First-principles data

When CsRbLi₂ZrSe₄ in P2, #3 is calculated with optB86b-vdW, the theoretical direct gap Eg,dir is 2.536 eV.

When H₄SnP₂F₂ in C2/m, #12 ((001) biaxial strain, ε = -1%) is calculated with DD-PBE0, the theoretical direct gap Eg,dir is 3.130 eV.